DFT results

Crystal  Space group  System  Functional  Remark  Result  experiment
monoclinic Ti3Hf2C2N3  Cm  -  MACE-MPA-0 (machine-learned potential)  -  formation energy -1.48 eV/atom  -
IrPd3  P-3m1  -  PET-OMat-S (machine-learned potential)  -  formation energy 0.06 eV/atom  -
rhombohedral TlInGeCl3I3  R3m  -  PET-OMat-S (machine-learned potential)  -  volume 37.5 Å³/atom  -
NaCoO2  Pmmn  (010) surface, 4.3 Å film  PBEsol  -  work function 3.70 eV  -
hexagonal Tl3Cl2I  P-6m2  -  MACE-MPA-0 (machine-learned potential)  -  formation energy -0.99 eV/atom  -
orthorhombic Au2PbP2  Cmcm  -  rev-vdW-DF2  -  density of states within about 0.4 eV of the Fermi level 0.314 states/eV per atom  -
monoclinic BiSbTe3  P21/m  isolated sheet, 1 layer  PBE+D3(BJ)  -  formation energy -0.08 eV/atom  -
trigonal CrMnSe2  P-3m1  (10-10) face, 9.9 Å film  PBE  not the ground state  work function 4.64 eV  -
cubic ordered Sc0.25In0.75N  Pm-3m  -  PBE  -  highest zone-centre vibration of the computed cell 469.6 cm⁻¹; energy of mixing from ScN and InN in the Fm-3m structure 56.06 meV/atom  -
chalcopyrite ZnSnP2  I-42d  (110) face, 3.9 Å film  PBE  -  electron affinity 4.12 eV  ZnSnP2 (chalcopyrite, I-42d): electron affinity = 4.25 eV
monoclinic MgV2O6  C2/m  -  PBEsol  -  calculated band gap 2.52 eV  -
Ga4TeSeS2  P3m1  neutral Te interstitial, 32-atom cell, from the pure elements  LDA  doubtful: it includes the strain energy of another functional's geometry  formation energy 1.72 eV  -
monoclinic ZrTiSeS5  Pm  -  LDA  doubtful  mean electron effective mass 0.74 m_e  -
IrPd2  P-3m1  Co substituting for Ir, 1 in 9  PBE  -  substitution energy -0.02 eV  -
orthorhombic WIrO4  Cmmm  (010) face, 6.6 Å film  MACE-MPA-0 (machine-learned potential)  -  surface energy 0.79 J/m2  -
BAs  -  neutral As-on-B antisite (As_B) in a sheet, 32-atom cell  r2SCAN  doubtful  ionization energy 5.43 eV  -
calcite-type GaBO3  -  Sn-for-Ga substitution (Sn_Ga), 1 in 8  r2SCAN  -  substitution energy 3.04 eV  -
orthorhombic ordered RuP0.5As0.5  Pmc21  (010) face, 6.5 Å film  PBE  -  mean distance to the nearest neighbour 2.257 Å; distance between the film's outermost nuclei 5.204 Å; shortest distance between two atoms 2.178 Å  -
monoclinic Hf2Zr6C3N5  C2  -  PET-MAD-S 1.6 (machine-learned potential)  -  formation energy -1.70 eV/atom  -
monoclinic MnFeGe2  P21  (100) face, 4.6 Å film  PBEsol  -  work function 4.65 eV  -
monoclinic ordered TiSi0.5Ge0.5  P2/m  -  PBE  -  density of states within about 0.2 eV of the Fermi level 0.594 states/eV per atom; mean Fermi velocity 3.360 10⁵ m/s  -
orthorhombic GeSiC  Imm2  (010) face, 6.9 Å film  PBEsol  -  surface energy 1.51 J/m2  -
trigonal W2Mo  P-3m1  (10-10) face, 11.6 Å film  PBEsol  -  surface energy 3.73 J/m2  -
trigonal ordered Mg0.5Zn0.5Se  P3m1  Cl-for-Se substitution (Cl_Se) (next to 1 Mg and 3 Zn), 1 in 18  SevenNet-l3i5 (machine-learned potential)  -  substitution energy -0.26 eV  -
Ru2Al3  I4/mmm  -  r2SCAN  -  volume 13.5 Å³/atom  -
rhombohedral InAlGa2O6  R3  -  MACE-MPA-0+D3(BJ) (machine-learned potential)  -  bulk modulus 197 GPa  -
monoclinic ordered Sb2S1.5Se1.5  Pm  isolated sheet, 2 layers  PBE+D3(BJ)  -  ionization energy 5.07 eV  -
InAlP2  P3m1  Zn substituting for Al, 25% Zn  PBEsol  -  lattice constant a 3.971 Å; lattice constant c 6.596 Å; mean distance from the doped site to its 4 nearest neighbours 2.372 Å; change in volume per atom -0.909 %  -
RuPd4AlI2  I4/mmm  -  PBE  -  density of states within about 0.2 eV of the Fermi level 0.827 states/eV per atom  -
trigonal Pb6SSe3Te2  P3m1  neutral S vacancy (V_S), 48-atom cell, from the pure elements  LDA  doubtful  formation energy 2.23 eV  -
hexagonal Mg2Co  P6222  -  PBEsol  -  net magnetic moment 0.33 μB/atom  -
monoclinic VCr2Se2Te4  C2/m  isolated sheet, 1 layer  LDA  -  largest spin moment on one atom 0.000 μB  -